DFT results

| compound | case | functional | remark | E_seg(Ce) vs. slab center, negative means segregation is favored [eV per Ce] |
|---|---|---|---|---|
| free-standing (-111) slab of monoclinic (P21/c) Hf₀.₅Zr₀.₅O₂ with 6 cation layers | Hf and Zr in alternate planes, bare, doped with 1 Ce for Hf per 44 Å² cell, dopants in the outermost cation layer | r2SCAN+rVV10 | this method missed its lab check | -1.080 |